Simulation summary

| Compound | Space group | lab value | Functional | Remark | Result |
|---|---|---|---|---|---|
| RuV₂O₆ | P4₂/mnm, tetragonal | - | r2SCAN+U | - | maximum atomic magnetic moment μ_max 1.07 Bohr magnetons; saturation magnetisation μ_0M_s 0.51 T |
| MnFeVO₅ | C2/c, monoclinic | - | r2SCAN+U | - | maximum atomic magnetic moment μ_max 4.15 Bohr magnetons; saturation magnetisation μ_0M_s 0.00 T; energy change from FM to the most stable non-FM ordering -103 meV per magnetic atom |
| MnO | I4cm, tetragonal | MnO (rock-salt, Fm-3m): ordered moment = 4.7 μB (for Mn) | r2SCAN+U | - | maximum atomic magnetic moment μ_max 3.95 Bohr magnetons; saturation magnetisation μ_0M_s 0.00 T; energy change from FM to the most stable non-FM ordering -119.3 meV per magnetic atom |
| PdTa₂O₆ | P4₂/mnm, tetragonal | - | r2SCAN meta-GGA | - | maximum atomic magnetic moment μ_max 1.27 Bohr magnetons; saturation magnetisation μ_0M_s 0.00 T; energy change from FM to the most stable non-FM ordering -32.2 meV per magnetic atom |
| CeMgOsSi | P4/nmm | - | r2SCAN meta-GGA | - | maximum atomic magnetic moment μ_max 1.00 Bohr magnetons; saturation magnetisation μ_0M_s 0.00 T; absolute DOS spin polarization at E_F 0.0 %; energy change from FM to the most stable non-FM ordering -5 meV per magnetic atom |
| Ni₂SBr₂ | P3̄m1, trigonal | - | r2SCAN+rVV10 | - | maximum atomic magnetic moment μ_max 1.39 Bohr magnetons; saturation magnetisation μ_0M_s 0.00 T; energy change from FM to the most stable non-FM ordering -190 meV per magnetic atom |
| elpasolite Cs₂KCrF₆ | - | - | DFT (PBE) | - | maximum atomic magnetic moment μ_max 2.39 Bohr magnetons; saturation magnetisation μ_0M_s 0.18 T; energy change from FM to the most stable non-FM ordering 0.0 meV per magnetic atom |
| Ni₃B₂ | Fm3̄m, cubic | - | r2SCAN meta-GGA | - | maximum atomic magnetic moment μ_max 0.90 Bohr magnetons; saturation magnetisation μ_0M_s 0.00 T; absolute DOS spin polarization at E_F 0.0 %; energy change from FM to the most stable non-FM ordering -13 meV per magnetic atom |
| Na₂MnF₅ | C2/c, monoclinic | - | r2SCAN+U | - | maximum atomic magnetic moment μ_max 3.29 Bohr magnetons; saturation magnetisation μ_0M_s 0.00 T; energy change from FM to the most stable non-FM ordering -13 meV per magnetic atom |
| KLi₂Eu₂H₆ | I4/mmm, tetragonal | - | r2SCAN meta-GGA | - | maximum atomic magnetic moment μ_max 6.69 Bohr magnetons; saturation magnetisation μ_0M_s 1.16 T; absolute DOS spin polarization at E_F 99 %; energy change from FM to the most stable non-FM ordering 0.0 meV per magnetic atom |
| HfZrCo₄ | F4̄3m, cubic | - | r2SCAN meta-GGA | - | maximum atomic magnetic moment μ_max 1.36 Bohr magnetons; saturation magnetisation μ_0M_s 0.57 T; absolute DOS spin polarization at E_F 21 %; energy change from FM to the most stable non-FM ordering 56 meV per magnetic atom |
| MnCuGe | F-43m | - | r2SCAN meta-GGA | - | maximum atomic magnetic moment μ_max 3.91 Bohr magnetons; saturation magnetisation μ_0M_s 0.95 T; absolute DOS spin polarization at E_F 96 %; energy change from FM to the most stable non-FM ordering 124.4 meV per magnetic atom |
| Ba₂AgMoO₆ | P4/mnc, tetragonal | - | r2SCAN+U | the magnetic order is undecided | maximum atomic magnetic moment μ_max 0.30 Bohr magnetons; saturation magnetisation μ_0M_s 0.00 T; absolute DOS spin polarization at E_F 0.0 %; energy change from FM to the most stable non-FM ordering -3 meV per magnetic atom |
| MnRuBr5 | Cm | - | r2SCAN meta-GGA | - | maximum atomic magnetic moment μ_max 4.37 Bohr magnetons; saturation magnetisation μ_0M_s 0.00 T; energy change from FM to the most stable non-FM ordering -4 meV per magnetic atom |
| Ag₃MnF₆ | C2/m, monoclinic | - | r2SCAN+U | the magnetic order is undecided | maximum atomic magnetic moment μ_max 3.32 Bohr magnetons; saturation magnetisation μ_0M_s 0.00 T; energy change from FM to the most stable non-FM ordering 0.0 meV per magnetic atom |
| RaMn₂Bi₂ | Pnma, orthorhombic | - | r2SCAN meta-GGA | - | maximum atomic magnetic moment μ_max 4.32 Bohr magnetons; saturation magnetisation μ_0M_s 0.00 T; energy change from FM to the most stable non-FM ordering -164 meV per magnetic atom |